Relaxed structures from a DFT study of the gas-phase oxidative addition Rh(EtCp)(CO) + PH3 → RhH(EtCp)(PH2)(CO)

They can include metastable forms and fragments. Learned potentials proposed many of the starting structures.

A free molecule (8 C, 12 H, 1 O, 1 P and 1 Rh atoms, singlet), relaxed in ωB97X-D3(BJ):
23
pbc="F F F"
Rh -0.018 0.495 1.28
C 1.08 -1.097 -2.171
H 1.806 -0.957 -1.355
H 0.725 -2.139 -2.135
H 1.611 -0.961 -3.125
C -0.073 -0.105 -2.048
H 0.302 0.924 -2.167
H -0.798 -0.267 -2.866
C -0.82 -0.187 -0.746
C -1.632 0.861 -0.186
H -1.801 1.837 -0.64
C -2.244 0.368 1.013
H -2.93 0.918 1.655
C -1.761 -0.946 1.236
H -2.025 -1.593 2.072
C -0.881 -1.289 0.148
H -0.371 -2.243 0.022
C 1.209 -0.058 2.547
O 1.981 -0.371 3.328
H -0.071 1.786 2.132
P 1.696 1.736 0.303
H 2.776 0.808 0.317
H 2.24 2.48 1.383

The reactants' complex (8 C, 12 H, 1 O, 1 P and 1 Rh atoms, singlet), relaxed in ωB97X-D3(BJ):
23
pbc="F F F"
Rh 0.355 0.493 -0.869
C -2.321 -0.512 1.65
H -2.576 -0.009 0.704
H -2.339 -1.598 1.466
H -3.108 -0.287 2.386
C -0.955 -0.054 2.157
H -0.728 -0.559 3.114
H -0.98 1.024 2.381
C 0.184 -0.318 1.207
C 0.344 -1.447 0.35
H -0.374 -2.25 0.195
C 1.587 -1.288 -0.328
H 2.002 -1.979 -1.062
C 2.274 -0.141 0.219
H 3.267 0.206 -0.063
C 1.41 0.458 1.152
H 1.607 1.357 1.737
C -0.94 1.789 -1.008
O -1.754 2.597 -1.112
P 0.68 0.608 -3.049
H -0.044 1.538 -3.822
H 0.441 -0.531 -3.853
H 1.968 0.906 -3.552
